DFT results

We ran transition-state theory on optB88-vdW//r2SCAN+rVV10 on the reaction O-H* + Hf(MeCp)2Me(OMe) → O-Hf(MeCp)2Me* + MeOH (Hf(MeCp)2Me(OMe) = methoxo(methyl)bis(methylcyclopentadienyl)hafnium) at a full inhibitor layer of trimethoxy(propyl)silane (bound by Si(nPr)(OMe)3 + H* → SiC5H13O2* + CH4O; 2.5 per nm²) on amorphous HfO2 with 6.7 OH per nm² (1.19 nm² cell, gas at 10 Pa) (remark: not checked against measurements; a structure isn't fully relaxed; from a constrained structure, not a true saddle; one patch of a glass that a learned potential made; the final products' energy is unknown; with estimated vibrations) and found that its log10 of the net rate per site in s⁻¹, ignoring competing reactions (150 °C) is -50.0, its log10 of the net rate per site in s⁻¹, ignoring competing reactions (250 °C) is -41.2 and its log10 of the net rate per site in s⁻¹, ignoring competing reactions (350 °C) is -35.2. When a surface O atom (bonded to H, and to C of the adsorbate; donating an H bond to O; 1.2 Å above the adsorbate-free surface's top heavy atom) beside reacted CO2 (turned into CHO3 (with OH from the slab, on In and Zn)) on am-InGaZnO4 with a surface OH concentration of 6.9 per nm² (coverage 0.86 × 10¹⁴ cm⁻²) is calculated with HSE06 ΔSCF on r2SCAN+rVV10 geometries (remark: its lab check passed, but had no case like this; one small patch, and a learned potential made the glass; the surface is metastable, as it has a lower form; other products may be lower), the core-level O 1s binding energy (from the vacuum level of the adsorbate-free surface, calibrated to one measured line) is 538.23 eV and the core-level O 1s binding-energy shift (relative to the substrate's own line) is 3.70 eV. We ran r2SCAN on r2SCAN+rVV10 geometries on a Zr atom (bonded to 4 Cl, and to 3 O of the surface) of intact adsorbed ZrCl4 on clean α-Al2O3(0001) slab (coverage 0.73 × 10¹⁴ cm⁻²) (remark: less sure, as electrons probably drifted into a level that the hole pulls down) and found that its Bader charge of Zr (with the core hole, counting its charge) is 2.43 e and its adsorbate's gain of Bader electrons with the core hole (which overstates the charge transfer) is 0.48. We ran r2SCAN+rVV10 on AlMe3 adsorbed on amorphous SiO2 with 2.1 OSiMe3 and 2.1 OH per nm² (coverage 0.69 × 10¹⁴ cm⁻², molecular state) (remark: distant slab atoms move, so it may depend on the cell's size; one small patch, and a learned potential made the glass; the surface is metastable, as it has a lower form) and found that its net Bader charge on the adsorbate is 0.02 e and its vacuum level shift on adsorption is 0.44 eV. We ran HSE06 ΔSCF on r2SCAN geometries on a Sn atom occupying a Zr lattice site in monoclinic ZrO2 (charge 0, atom: O with 1 Sn at 2.10 Å and 3 Zr at 2.20 to 2.33 Å, 2.1 Å from the defect) (remark: such values missed their lab check) and found that its core-level O 1s binding-energy shift (relative to the same site in the perfect crystal) is 0.11 eV and its core-level O 1s binding-energy shift (relative to the mean over O's sites in the perfect crystal) is 0.36 eV. When interstitial O in wurtzite GaN (space group P63mc, hexagonal) (global-minimum configuration found for each charge state) is calculated with r²SCAN (remark: the same atoms are lower as another defect; not checked against measurements), the relaxation volume (charge +1, Fermi level at the valence band top) is 12.5 Å³, the relaxation volume (charge +1, Fermi level at the conduction band bottom) is 18.2 Å³, the slope of the formation energy with tensile biaxial strain in the (001) plane (charge +1, Fermi level at the valence band top) is -276 meV/%, the slope of the formation energy with tensile strain under uniaxial stress along [100] (charge +1, Fermi level at the valence band top, minimum over orientations) is -117 meV/% and the slope of the formation energy with tensile strain under uniaxial stress along [100] (charge +1, Fermi level at the valence band top, maximum over orientations) is -45 meV/%. We ran r²SCAN on Si substituting for Al at the Σ3 (111)[1-10] symmetric tilt grain boundary in CsCl-type RuAl (number of solute atoms per unit GB area = 3.24 nm⁻²) (remark: the solute's site lies off the boundary plane) and found that its shortest Si-Ru distance is 2.40 Å, its shortest Si-Al distance is 2.99 Å, its Bader charge of the Si solute is 0.61 e and its expansion normal to the boundary, relative to the clean one is 0.00 Å. When the surface step with line direction [1-11] on the (110) plane of cubic NiAl (space group Pm-3m, cubic) (one atomic layer in height, derived from (3 2 -1) without reconstruction, steps separated by terraces of width 5.8 Å) is calculated with r2SCAN+rVV10 on rescaled PBEsol geometries (remark: this method missed its lab check), the step formation energy per period is 779 meV and the step formation energy per length is 157.5 meV/Å. When Pca2₁ ZrO2 with an uncompensated oxygen-vacancy concentration of 3.12% of the O sublattice ((001) layer strained 0% along both in-plane axes, Zr32O62 cell, single ferroelectric domain, long axis labeled 1, polarized along axis 3 relative to the fluorite structure) is calculated with DFT-LDA (remark: not checked against measurements), the piezoelectric constant e33 is -2.17 C/m², the piezoelectric constant e31 is -1.10 C/m², the piezoelectric constant e32 is -1.66 C/m², the piezoelectric constant e15 is -0.18 C/m² and the piezoelectric constant e24 is 0.75 C/m². When the gas-phase reaction SiH2(NEt2)2 + NH3 → SiH2(NH2)(NEt2) + HNEt2 is calculated with ωB97M-V//PBE0-D3(BJ) (remark: not checked against measurements; the barrier from the reactants' complex may be much higher), the activation enthalpy at 298 K (one step, from separated reactants) is 112.9 kJ/mol, the Gibbs energy of activation at 298 K and 1 bar (one step, from separated reactants) is 164 kJ/mol, the Gibbs energy of activation at 500 K and 1 bar (one step, from separated reactants) is 198 kJ/mol and the Gibbs energy of activation at 700 K and 1 bar (one step, from separated reactants) is 232 kJ/mol. When the gas-phase dissociation GaBr3(thf) → GaBr3 + THF (thf: tetrahydrofuran) is calculated with ωB97M-V//ωB97X-D3(BJ) (remark: not checked against measurements), the bond dissociation energy at 0 K is 1.16 eV. We ran CCSD(T)//ωB97X-D3(BJ) on the gas-phase dissociative electron attachment e⁻ + HfCl3(SMe) → HfCl2(SMe) + Cl⁻ (remark: not checked against measurements) and found that its thermochemical threshold energy at 0 K is 1.76 eV. We ran r2SCAN+rVV10 on Ruddlesden-Popper Sr2TiO4 with 1 K for Sr and 1 Ta for Ti in 4 formula units (lowest arrangement found, stress-free, space group Pmm2) (remark: not checked against measurements) and found that its share of O in the valence band edge is 0.97, its share of Ti in the conduction band edge is 0.62 and its share of Ta in the conduction band edge is 0.32. When HfI2(ads) → HfI(ads) + I(ads) on HfSi(210) (Si termination, b < c < a setting) is calculated with optB88-vdW//rev-vdW-DF2 (remark: this method puts whole depositions too far uphill), the reaction energy (each species adsorbed separately) is 0.98 eV. When the gas-phase dissociative ionization e⁻ + SiCl3(NCO) → SiCl3⁺ + NCO + 2 e⁻ is calculated with PBE0-D3(BJ)//ωB97X-D3(BJ) (remark: not checked against measurements), the thermochemical threshold energy at 0 K is 12.89 eV. We ran ωB97M-V/SMD//B3LYP-D4 on the first transition state in the aqueous oxidation of the Si-H bond of Si(SiH3)3-H (a cluster model of silicon) by H2O2 (3 further explicit waters, etchant at 1 mol/L, multistep oxidation; at this point: Si-O forms and 2 H transfers) and found that its Si-H Wiberg bond order (bond to the leaving group) is 0.90, its intrinsic atomic orbital charge on the central Si is 0.22 e, its intrinsic atomic orbital charge on the leaving H is -0.14 e and its Si-O Wiberg bond order (forming bond) is 0.23. We ran transition-state theory on r2SCAN+rVV10 on the reaction B-C + NH3 → B-NH2 + H-C of one molecule with one B-C bond in SiBCN (amorphous, 8 at% H, model formula Si28B24N54C8H10) (at one 1.64 Å bond picked for a low transition state and for a low product, with the attacked B bonded to 1 N and 2 C, and the leaving C to 2 B and 2 Si at angles of 91°, 117° and 121° to the bond) (remark: not checked against measurements; the glass is a bond-switching model; this glass's gap and easiest reactions may be those of defects; may be several orders of magnitude too high; no tunnelling or back reaction) and found that its log10 of the rate constant in s⁻¹ (once the molecule is beside the bond, 25 °C) is -3.5 and its log10 of the rate per bond in s⁻¹ (in equilibrium with the gas at 1 bar, 25 °C) is -3.5. When dissolved Li in WSi2 (space group I4/mmm) (rich limits set by the pure elements or spontaneous vacancies, ignoring other compounds) is calculated with RPBE on r2SCAN geometries (remark: the same calculation in r2SCAN missed its lab check; may not be converged with the cell's size; this route is in doubt), the equilibrium activation energy of diffusion by Si vacancies, from its most stable site (W-rich) is 2.15 eV and the equilibrium activation energy of diffusion by Si vacancies, from its most stable site (Si-rich) is 2.60 eV. We ran ωB97X-D3(BJ) on gaseous CFBrI2⁻ (doublet, anion of: bromofluorodiiodomethane) and found that its largest Br-C-I angle is 112 degrees, its smallest F-C-I angle is 106 degrees, its largest F-C-I angle is 107 degrees and its I-C-I angle is 115 degrees. We ran r2SCAN+rVV10 on rescaled PBEsol geometries on atomic selenium adsorbed on the (111) surface of cubic Cu (space group Fm-3m, cubic) (close-packed B step (triangular riser) of the non-reconstructed (332) vicinal face, 11.7 Å terrace width, Se line density 1 per 7.6 Å of step) (remark: not checked against measurements) and found that its binding energy to the step (from its best terrace site to its best step site, positive if it gathers at steps) is 0.36 eV, its change in the step energy per length (on moving the Se from the terrace to the step) is -47 meV/Å, its log10 of the ratio of its best step site's occupancy to its best terrace site's (dilute Boltzmann estimate at 25 °C) is 6.1, its log10 of the ratio of its best step site's occupancy to its best terrace site's (dilute Boltzmann estimate at 200 °C) is 3.8 and its log10 of the ratio of its best step site's occupancy to its best terrace site's (dilute Boltzmann estimate at 400 °C) is 2.7. We ran HSE06//r2SCAN+rVV10 on the removal of one surface atom as SiHF(g) on Si(110), with one H on each top Si atom, after adsorbing 0.8 HF per nm² (1.25 nm² cell) (remark: not checked against measurements; a rebuilt layer, which a real surface needn't reach; an upper bound) and found that its removal energy (at the easiest site found, with any ligands taken from the surface) is 4.28 eV. We ran transition-state theory on rev-vdW-DF2//r2SCAN+rVV10 on the reaction NH2* + ethanedithiol → C2H5S2* + NH3 (ethanedithiol = 1,2-ethanedithiol) on amorphous Si3N4 with 4.3 NH2 and 4.3 NH per nm² (1.16 nm² cell, gas at 10 Pa) (remark: this method missed its lab check on sticking probabilities; a higher saddle may lie on the way; its edge-sharing tetrahedra may be unusually reactive; one patch of a glass that a learned potential made; the saddle covers only part of the step; the slab has a lower form) and found that its log10 of the net rate per site in s⁻¹, ignoring competing reactions (150 °C) is -4.0, its log10 of the net rate per site in s⁻¹, ignoring competing reactions (250 °C) is -3.5, its log10 of the net rate per site in s⁻¹, ignoring competing reactions (350 °C) is -3.2 and its log10 of the net rate per site in s⁻¹, ignoring competing reactions (450 °C) is -2.9. We ran LAK on r2SCAN geometries on a Ga atom (bonded to 5 O at 1.88 to 2.16 Å) in amorphous phase of In-Ga-Zn-O with 3:2:1 cation stoichiometry (melt-quench model no. 1, without defects) (remark: such values missed their lab check; a learned potential made the glass) and found that its quadrupole coupling C_Q of ⁷¹Ga is -15.0 MHz. When the gas-phase dissociative ionization e⁻ + ZnCl(NMe2) → ZnCl⁺ + NMe2 + 2 e⁻ is calculated with r2SCAN-D4//ωB97X-D3(BJ) (remark: not checked against measurements), the thermochemical threshold energy at 0 K is 11.74 eV. We ran r2SCAN+rVV10 on Pca2₁ ZrO2 with 3.12% Ce on the cation sites (all stresses relaxed to zero, one SQS model Zr31CeO64, homogeneous (not domain-wall) switching with polar and spacer layers swapped) (remark: this method missed its lab check; real films switch at far lower fields) and found that its intrinsic coercive field from the path's steepest slope (forward) is 9.8 MV/cm and its intrinsic coercive field from the path's steepest slope (backward) is 9.9 MV/cm. We ran r²SCAN on Si on Ge's site in diamond-cubic Ge (space group Fd-3m) (in its lowest form at each charge) and found that its isotropic principal value of the elastic dipole (positive if it expands the crystal) (charge 0) is -1.5 eV. We ran r2SCAN with semicore states on an O atom (bonded to 2 In and 1 Zn at 1.89 to 2.09 Å) in amorphous In-Ga-Zn oxide (In:Ga:Zn = 4:2:3) (defect-free, quenched sample 2) (remark: such values missed their lab check; a learned potential made the glass) and found that its quadrupole coupling C_Q of ¹⁷O is 4.09 MHz. We ran r2SCAN-D4//ωB97X-D3(BJ) on the reaction SnF(NH2)(g) + e⁻ → Sn(NH2)(g) + F⁻(g) (remark: not checked against measurements) and found that its thermochemical threshold energy at 0 K is 1.96 eV. We ran r²SCAN on a Ga atom (bonded to 4 O; 2.91 Å from the defect) at an O vacancy holding two H (charge 0; as two H on metals; the missing O was bonded to 3 In and 1 Zn; nearest metals In at 2.1 Å, Zn at 2.3 Å, In at 2.5 Å, In at 2.6 Å and Zn at 3.4 Å) in amorphous phase of In-Ga-Zn-O with 1:1:2 cation stoichiometry (remark: not checked against measurements; a learned potential made the glass; includes a lasting rearrangement of the glass; with the core hole its sign may differ) and found that its initial-state Ga 1s binding-energy shift (relative to its element's mean in the defect-free film) is 0.30 eV and its initial-state Ga 1s binding-energy shift (relative to the same atom without the defect) is -0.04 eV. When a Si atom occupying a Te lattice site in tellurantimony (Sb2Te3) (3a site, CN = 6 (Sb), d_avg = 3.17 Å) is calculated with DD-RSH-CAM + a hydrogenic model with r2SCAN's band mass (remark: an unsure finite-size correction; spin-orbit coupling matters here, and is left out; this method missed its lab check), the transition level above valence band (0/-1) is 0.00 eV, the transition level below conduction band (0/-1) is 0.28 eV, the transition level above valence band (-1/-2) is 0.00 eV and the transition level below conduction band (-1/-2) is 0.28 eV. When the transition state for the gas-phase silylation reaction SiH3Cl + SiH4 → Si2H6 + HCl (on the singlet potential energy surface) is calculated with ωB97X-D3(BJ), the H-Cl distance (forming bond) is 1.73 Å and the H-Cl Mayer bond order (forming bond) is 0.29. We ran PBE0-D3(BJ)//ωB97X-D3(BJ) on the gas-phase dissociative ionization e⁻ + Ir(iPr-amd) → Ir⁺ + iPr-amd + 2 e⁻ (iPr-amd: N,N'-diisopropylacetamidinato) (remark: not checked against measurements; a ground state's spin is unsure) and found that its thermochemical threshold energy at 0 K is 11.94 eV.